DFT results

Sb on Al's site in InAlP2 (space group P-4m2) (with the pure elements as reservoirs) was studied in rev-vdW-DF2 with HSE06 band edges (remark: not checked against measurements), where its formation energy with Fermi level in mid gap equals 3.04 eV and its most stable charge with Fermi level in mid gap equals 0.00 e.

Within rev-vdW-DF2 with HSE06 band edges, Nb on Cd's site in Mg3CdTe4 (space group P-43m) (an ordered alloy, with the pure elements as reservoirs) (remark: not checked against measurements) is found to have a formation energy with Fermi level in mid gap of 2.35 eV and a most stable charge with Fermi level in mid gap of 1 e.

Barium on the boron site (Ba_B) in zinc-blende BP (space group F-43m) (with the pure elements as reservoirs) was studied in r2SCAN with HSE06 band edges (remark: not converged with the cell's size; not checked against measurements), where its formation energy with Fermi level in mid gap equals 9.23 eV and its most stable charge with Fermi level in mid gap equals 0.00 e.

Manganese on the indium site (Mn_In) in zinc-blende InSb (space group F-43m) (with the pure elements as reservoirs) was studied in r2SCAN+rVV10 with HSE06 band edges (remark: an unsure finite-size correction; not checked against measurements), where its formation energy with Fermi level in mid gap equals 0.69 eV and its most stable charge with Fermi level in mid gap equals -1 e.

Ce on Sn's site in Zn2SnO4 (space group P4122) (with the pure elements as reservoirs) was studied in r2SCAN with HSE06 band edges (remark: not checked against measurements), where its formation energy with Fermi level in mid gap equals -3.85 eV and its most stable charge with Fermi level in mid gap equals 0.00 e.

Within hybrid DFT (HSE06), interstitial Cr in tetragonal PbTiO3 (space group P4mm) (with the pure elements as reservoirs) (remark: a lower state may be missing; a hybrid suits this metal reservoir poorly; not checked against measurements) is found to have a formation energy with Fermi level in mid gap of -0.56 eV.

The platinum interstitial (Pt_i) in zinc-blende CdTe (with the pure elements as reservoirs) was studied in hybrid DFT (HSE06) (remark: a lower state may be missing; a hybrid suits this metal reservoir poorly; not checked against measurements), where its formation energy with Fermi level in mid gap equals 1.21 eV, its most stable charge with Fermi level in mid gap equals 0.00 e, its formation energy with Fermi level at valence band top (charge +1) equals 0.82 eV and its formation energy with Fermi level at valence band top (charge 0) equals 1.21 eV.

The silver interstitial (Ag_i) in sphalerite (SZn) (with the pure elements as reservoirs) was studied in hybrid DFT (HSE06) (remark: a lower state may be missing; not checked against measurements), where its formation energy with Fermi level in mid gap equals 2.37 eV, its most stable charge with Fermi level in mid gap equals 1 e, its formation energy with Fermi level at valence band top (charge +1) equals 0.68 eV and its formation energy with Fermi level at valence band top (charge -1) equals 7.22 eV.

Within rev-vdW-DF2 with HSE06 band edges, the palladium interstitial (Pd_i) in zinc-blende GaP (space group F-43m) (with the pure elements as reservoirs) (remark: a lower state may be missing; not checked against measurements) is found to have a formation energy with Fermi level in mid gap of 1.39 eV and a most stable charge with Fermi level in mid gap of 0.00 e.

Within rev-vdW-DF2 with HSE06 band edges, the cobalt interstitial (Co_i) in cubic O3Sc2 (space group Ia-3) (with the pure elements as reservoirs) (remark: a lower state may be missing; not checked against measurements) is found to have a formation energy with Fermi level in mid gap of 2.75 eV and a most stable charge with Fermi level in mid gap of 1 e.

Within r2SCAN with HSE06 band edges, Ni on Zr's site in Pb2ZrTiO6 (space group R3m) (with the pure elements as reservoirs) (remark: not checked against measurements) is found to have a formation energy with Fermi level in mid gap of 7.07 eV and a most stable charge with Fermi level in mid gap of -2 e.

Within hybrid DFT (HSE06), zirconium on the magnesium site (Zr_Mg) in normal spinel Al2MgO4 (with the pure elements as reservoirs) (remark: a hybrid suits this metal reservoir poorly; not checked against measurements) is found to have a formation energy with Fermi level in mid gap of 0.16 eV, a most stable charge with Fermi level in mid gap of 2 e, a formation energy with Fermi level at valence band top (charge +2) of -7.03 eV, a formation energy with Fermi level at valence band top (charge +1) of -1.77 eV and a formation energy with Fermi level at valence band top (charge 0) of 4.72 eV.

Within r2SCAN with HSE06 band edges, the iron interstitial (Fe_i) in ordered ZnSe0.25S0.75 (space group P-43m) (an ordered alloy, with the pure elements as reservoirs) (remark: a lower state may be missing; not checked against measurements) is found to have a formation energy with Fermi level in mid gap of 2.35 eV and a most stable charge with Fermi level in mid gap of 1 e.

Re on Y's site in YAl3N4 (space group Cm) (an ordered alloy, with the pure elements as reservoirs) was studied in r2SCAN with HSE06 band edges (remark: not checked against measurements), where its formation energy with Fermi level in mid gap equals 3.42 eV and its most stable charge with Fermi level in mid gap equals 2 e.

Within r2SCAN with HSE06 band edges, Re on Zn's site in MgZn7Se8 (space group F-43m) (an ordered alloy, on the 4b site with 4 Se neighbours at a mean 2.47 Å, with the pure elements as reservoirs) (remark: not checked against measurements) is found to have a formation energy with Fermi level in mid gap of 4.33 eV and a most stable charge with Fermi level in mid gap of 1 e.

The argon interstitial (Ar_i) in rhombohedral Sb2Te3 (space group R-3m) (with the pure elements as reservoirs) was studied in hybrid DFT (HSE06) (remark: an unsure finite-size correction; a lower state may be missing; not checked against measurements), where its formation energy with Fermi level in mid gap equals 2.27 eV, its most stable charge with Fermi level in mid gap equals 0.00 e and its formation energy with Fermi level at valence band top (charge 0) equals 2.27 eV.

Phosphorus on the bismuth site (P_Bi) in BiSbTe3 (space group P2/m) (an ordered alloy, with the pure elements as reservoirs) was studied in r2SCAN+rVV10 with HSE06 band edges (remark: an unsure finite-size correction; not checked against measurements), where its formation energy with Fermi level in mid gap equals 1.28 eV and its most stable charge with Fermi level in mid gap equals 0.00 e.

Within rev-vdW-DF2 with HSE06 band edges, potassium on the dysprosium site (K_Dy) in cubic Dy2O3 (on the 8a site with 6 O neighbours at a mean 2.28 Å, with the pure elements as reservoirs) (remark: the guest's 4f shell is frozen; not checked against measurements) is found to have a formation energy with Fermi level in mid gap of 6.40 eV and a most stable charge with Fermi level in mid gap of -2 e.

Within r2SCAN with HSE06 band edges, palladium on the boron site (Pd_B) in zinc-blende BN (with the pure elements as reservoirs) (remark: not converged with the cell's size; not checked against measurements) is found to have a formation energy with Fermi level in mid gap of 11.98 eV and a most stable charge with Fermi level in mid gap of 0.00 e.

Within hybrid DFT (HSE06), cadmium on the zirconium site (Cd_Zr) in antiferroelectric O3PbZr (with the pure elements as reservoirs) (remark: a hybrid suits this metal reservoir poorly; not checked against measurements) is found to have a formation energy with Fermi level in mid gap of 7.43 eV, a most stable charge with Fermi level in mid gap of -2 e, a formation energy with Fermi level at valence band top (charge 0) of 10.03 eV and a formation energy with Fermi level at valence band top (charge -2) of 11.35 eV.

Within hybrid DFT (HSE06), tantalum on the gallium site (Ta_Ga) in ordered Ga0.75Al0.25P (space group P-43m) (an ordered alloy, with the pure elements as reservoirs) (remark: a hybrid suits this metal reservoir poorly; not checked against measurements) is found to have a formation energy with Fermi level in mid gap of 2.17 eV, a most stable charge with Fermi level in mid gap of 0.00 e, a formation energy with Fermi level at valence band top (charge +2) of 0.78 eV, a formation energy with Fermi level at valence band top (charge +1) of 1.17 eV, a formation energy with Fermi level at valence band top (charge 0) of 2.17 eV and a formation energy with Fermi level at valence band top (charge -1) of 4.39 eV.

Within hybrid DFT (HSE06), the zinc interstitial (Zn_i) in paraguanajuatite (Bi2Se3) (with the pure elements as reservoirs) (remark: a lower state may be missing; not checked against measurements) is found to have a formation energy with Fermi level in mid gap of -0.91 eV, a most stable charge with Fermi level in mid gap of 2 e and a formation energy with Fermi level at valence band top (charge +2) of -1.75 eV.

Within r2SCAN with HSE06 band edges, interstitial K in rutile GeO2 (space group P42/mnm) (with the pure elements as reservoirs) (remark: a lower state may be missing; not checked against measurements) is found to have a formation energy with Fermi level in mid gap of 6.39 eV and a most stable charge with Fermi level in mid gap of 1 e.

Au on Li's site in ferroelectric LiNbO3 (space group R3c) (with the pure elements as reservoirs) was studied in r2SCAN with HSE06 band edges (remark: not checked against measurements), where its formation energy with Fermi level in mid gap equals 5.81 eV and its most stable charge with Fermi level in mid gap equals 0.00 e.